Calculated properties

[DD-r2SCAN] m-HfO2, interstitial rhodium atom (Rh_i), μ_tot(q = +3) = 0 μB, μ_tot(q = +2) = 1 μB (remark: a lower electronic state was found; such values missed their lab check): vertical emission energy if radiative (electron capture at charge +3) = 2.65 eV